Computed values

| Compound | Case | Theory | Remark | Result |
|---|---|---|---|---|
| the reaction CH3CHNCH3* → CH3CNCH3* + H* on Al-terminated NiAl(100) | - | optB88-vdW//rev-vdW-DF2 | the same calculation in rev-vdW-DF2 missed its lab check | transition-state energy relative to the adsorbed reactant 0.53 eV; apparent activation energy relative to the gas-phase reactant -2.02 eV |
| formation of acac* and Si(CH3)3* from Si(CH3)3(OC(CH3)(CHC(CH3)(O)))* on the (0001) surface of cobalt | acac: acetylacetonate | RPBE//rev-vdW-DF2 | the reactant is unbound in this method, so this means little | transition-state energy relative to the adsorbed reactant 1.34 eV |
| CH2C(CH2)N* → CH2C(CH)N* + H* step on a η2-CuAl(001) slab with Al/Cu termination, Miller indices referred to axes b < c < a | - | rev-vdW-DF2 | this method missed its lab check | transition-state energy relative to the adsorbed reactant 2.01 eV |
| H transfer from adsorbed CH3CH(CH3)OH to the surface, leaving adsorbed CH3CH(CH2)OH, on Ru(0001) already bearing 1.9 MeCp ligands per square nanometer | 1.59 nm² cell | optB88-vdW//rev-vdW-DF2 | the same calculation in rev-vdW-DF2 missed its lab check on clean surfaces' barriers | transition-state energy relative to the adsorbed reactant 0.88 eV |
| the reaction WO(C2H4)Cl3* → WOCl3* + C2H4* on W(110) | - | RPBE//rev-vdW-DF2 | only an estimate, as no saddle converged | transition-state energy relative to the adsorbed reactant 0.93 eV |
| the reaction Ta((CH3)3CN)(N(CH3)2)2(NH2)* → Ta((CH3)3CN)(N(CH3)2)2(NH)* + H* on N-terminated ε-TaN(10-11) | - | RPBE//rev-vdW-DF2 | - | transition-state energy relative to the adsorbed reactant 1.07 eV |
| reaction cyclo[C(CH3)N(CH3)SiH2N(CH3)]* → SiH2N(C(CH3)(NCH3))(CH3)* on Ni/Si-terminated NiSi(010) (axes b < a < c) | - | RPBE//rev-vdW-DF2 | - | transition-state energy relative to the adsorbed reactant 0.44 eV |
| reaction Al(Me-amd)Cl* → Al(Me-amd)* + Cl* on Al/Cu-terminated θ-CuAl2(101) | Me-amd: N,N'-dimethylacetamidinate | rev-vdW-DF2 | this method missed its lab check | transition-state energy relative to the adsorbed reactant 0.37 eV |
| breakdown of Al(CH3)3 already adsorbed on rhodium (100) into Al(CH3)2* and CH3* | - | rev-vdW-DF2 | this method missed its lab check; it probably has a faster way to split | transition-state energy relative to the adsorbed reactant 0.03 eV; apparent activation energy relative to the gas-phase reactant -2.30 eV |
| Al(C2H5)F* dissociation to Al(C2H5)* + F* on the RuAl(110) surface exposing both Al and Ru | - | optB88-vdW//rev-vdW-DF2 | the same calculation in rev-vdW-DF2 missed its lab check; the top lies below the separated reactants or products | transition-state energy relative to the adsorbed reactant 0.44 eV |
| the reaction cyclo[CH2CH2CH2CH2CHCH]* → cyclo[CH2CH2CH2CHCHCH]* + H* on Si/Ti-terminated Ti5Si3(0001) | - | optB88-vdW//rev-vdW-DF2 | the same calculation in rev-vdW-DF2 missed its lab check; the program warned about an electronic state | transition-state energy relative to the adsorbed reactant 0.61 eV; apparent activation energy relative to the gas-phase reactant -1.16 eV |
| CH3OH(a) → CH3(a) + OH(a) on iodine-precovered molybdenum (110) at 6.2 I nm⁻² | 1.12 nm² cell | RPBE//rev-vdW-DF2 | only an estimate, as no saddle converged; the reactant is unbound in this method, so this means little | transition-state energy relative to the adsorbed reactant 1.08 eV |
| the reaction Ni(tmeda)(C2H5)Cl* → Ni(tmeda)(C2H4)Cl* + H* on Al-terminated Ni2Al3(10-11) | tmeda: tetramethylethylenediamine | rev-vdW-DF2 | this method missed its lab check; a bond is so stretched that an adsorbate may be little more than its pieces; a pose with a barely broken bond is lower; further bonds break past the saddle | transition-state energy relative to the adsorbed reactant 1.46 eV |
| elementary step SiI3OH* → SiI3* + OH* over Mo/Si-terminated MoSi2(110) (tetragonal phase) | - | r2SCAN+rVV10//rev-vdW-DF2 | the same calculation in rev-vdW-DF2 missed its lab check | transition-state energy relative to the adsorbed reactant 1.37 eV; apparent activation energy relative to the gas-phase reactant -1.53 eV |
| the reaction Rh(CH2CHCH2)(CO)2* → Rh(CH2CHCH)(CO)2* + H* on Al/Rh-terminated RhAl(110) precovered with 7.9 H per nm² | 1.01 nm² cell | r2SCAN+rVV10//rev-vdW-DF2 | the same calculation in rev-vdW-DF2 missed its lab check on clean surfaces' barriers | transition-state energy relative to the adsorbed reactant 1.82 eV; apparent activation energy relative to the gas-phase reactant -0.76 eV; TS energy shift, covered minus clean surface, gas-referenced 1.47 eV |
| the reaction Si3H8* → SiH3SiHSiH3* + H* on Si-terminated NbSi2(10-12) precovered with 5.2 I per nm² | 1.53 nm² cell | optB88-vdW//rev-vdW-DF2 | the same calculation in rev-vdW-DF2 missed its lab check on clean surfaces' barriers; an adsorbed state may be short-lived; the layer rearranges into a higher form than its reference, and a lower one may exist | transition-state energy relative to the adsorbed reactant 0.51 eV |
| Al(C2H5)2(Cp)(ads) → Al(C2H5)(Cp)(ads) + C2H5(ads) on IrAl(110) with Al/Ir termination | - | rev-vdW-DF2 | this method missed its lab check; an adsorbate's ring lies on the surface, and has nearly left its metal | transition-state energy relative to the adsorbed reactant 0.49 eV |
| Al(N(CH3)2)Br2* ⟶ AlBr2* + N(CH3)2* over the Al termination of D023-type ZrAl3(110) | - | r2SCAN+rVV10//rev-vdW-DF2 | the same calculation in rev-vdW-DF2 missed its lab check | transition-state energy relative to the adsorbed reactant 0.88 eV; apparent activation energy relative to the gas-phase reactant -2.02 eV |
| the reaction CH4* → CH3* + H* on Al-terminated γ-TiAl(110) precovered with 10.2 CH3 per nm² | 1.37 nm² cell | optB88-vdW//rev-vdW-DF2 | the same calculation in rev-vdW-DF2 missed its lab check on clean surfaces' barriers; the surface itself rearranges; the layer rearranges into a lower form than its reference; the layer has a lower arrangement that the search missed; counts from the reactant's rearranged layer; may include a further rebuilding of the surface | transition-state energy relative to the adsorbed reactant 2.34 eV |
| the reaction Hf(NH)Cl2* → HfNCl2* + H* on Hf/N-terminated HfN(100) | - | optB88-vdW//rev-vdW-DF2 | the same calculation in rev-vdW-DF2 missed its lab check; the barrier may be too low, as DFT didn't follow the whole path | transition-state energy relative to the adsorbed reactant 0.99 eV |
| Ir(cyclo[CH2CH2CHCHCH2CHCHCH])(MeCp)* → Ir(MeCp)* + cyclo[CH2CH2CHCHCH2CHCHCH]* on Ir(100) | - | RPBE//rev-vdW-DF2 | an adsorbate's ring lies on the surface, and has nearly left its metal; close to its periodic image, so may depend on the cell's size; DFT didn't follow the whole path | transition-state energy relative to the adsorbed reactant 1.12 eV |
| HI* dissociation to H* + I* on I-precovered (7.2 nm⁻²) Si-terminated CoSi2(111) | 1.12 nm² cell | r2SCAN+rVV10//rev-vdW-DF2 | the same calculation in rev-vdW-DF2 missed its lab check on clean surfaces' barriers | transition-state energy relative to the adsorbed reactant 0.07 eV; reverse barrier referenced to the products adsorbed separately 0.55 eV; apparent activation energy relative to the gas-phase reactant -0.41 eV |
| SiI3OH(a) → SiI3(a) + OH(a) at the Si-terminated Mo5Si3(110) surface | - | r2SCAN+rVV10//rev-vdW-DF2 | the same calculation in rev-vdW-DF2 missed its lab check; an adsorbed state has a lower form, perhaps behind a barrier; the path may rise further; only an estimate, as no saddle converged | transition-state energy relative to the adsorbed reactant 0.27 eV |
| the reaction ScCp2Cl* → Sc(cyclo[CCHCHCHCH])CpCl* + H* on Al/Sc-terminated Al3Sc(111) precovered with 6.9 Cl per nm² | 2.03 nm² cell | rev-vdW-DF2 | this method missed its lab check on clean surfaces' barriers; an adsorbed state may be short-lived | transition-state energy relative to the adsorbed reactant 1.13 eV |
| breakdown of CCHCO already adsorbed on platinum (111) into CHC* and CO* | - | RPBE//rev-vdW-DF2 | - | transition-state energy relative to the adsorbed reactant 0.89 eV |
| reaction ZrCpCl3* → ZrCpCl2* + Cl* on Si-terminated ZrSi2(021) (axes c < a < b) | - | rev-vdW-DF2 | this method missed its lab check; the barrier may be too low, as DFT didn't follow the whole path | transition-state energy relative to the adsorbed reactant 0.13 eV; apparent activation energy relative to the gas-phase reactant -1.42 eV |
| SiH2Cl2* → SiH2Cl* + Cl* on the Si-terminated NiSi2(111) surface with 1.7 PF3/nm² preadsorbed | 1.15 nm² cell | r2SCAN+rVV10//rev-vdW-DF2 | the same calculation in rev-vdW-DF2 missed its lab check on clean surfaces' barriers; an adsorbed state may be short-lived; only an estimate, as no saddle converged | transition-state energy relative to the adsorbed reactant 0.59 eV; reverse barrier referenced to the products adsorbed separately 1.76 eV |
| reaction Ti(HN(CH3)2)(N(CH3)2)(NH2)(Cp)* → Ti(N(CH3)2)(NH2)(Cp)* + HN(CH3)2* on N/Ti-terminated TiN(100) | - | rev-vdW-DF2 | this method missed its lab check | transition-state energy relative to the adsorbed reactant 0.33 eV |
| reaction HF* → F* + H* on Si-terminated Mo3Si(110) precovered with 8.9 F per nm² | 1.35 nm² cell | r2SCAN+rVV10//rev-vdW-DF2 | the same calculation in rev-vdW-DF2 missed its lab check on clean surfaces' barriers; the surface itself rearranges | transition-state energy relative to the adsorbed reactant 0.92 eV; reverse barrier referenced to the products adsorbed separately 1.40 eV |
| Mo(NH3)P(PF3)2_ads → Mo(NH3)P(PF3)_ads + PF3_ads on Mo2N(001) (β phase, Mo/N surface termination) | - | r2SCAN+rVV10//rev-vdW-DF2 | the same calculation in rev-vdW-DF2 missed its lab check; only an estimate, as no saddle converged | transition-state energy relative to the adsorbed reactant 1.20 eV |
| the reaction Sc(Me-amd)Cp2* → Sc(Me-amd)(Cp)* + (Cp)* on Sc/Si-terminated ScSi(010) (axes c < a < b) | Me-amd: N,N'-dimethylacetamidinate | r2SCAN+rVV10//rev-vdW-DF2 | the same calculation in rev-vdW-DF2 missed its lab check; an adsorbate's ring lies on the surface, and has nearly left its metal | transition-state energy relative to the adsorbed reactant 0.09 eV |
| reaction Si3H8* → SiH3SiH2* + SiH3* on Co/Si-terminated CoSi(100) precovered with 1.3 iPr-amd per nm² | 1.56 nm² cell, iPr-amd: N,N'-diisopropylacetamidinate | RPBE//rev-vdW-DF2 | an adsorbate has partly split; an adsorbed state may be short-lived; it may split as it lands | transition-state energy relative to the adsorbed reactant 0.46 eV |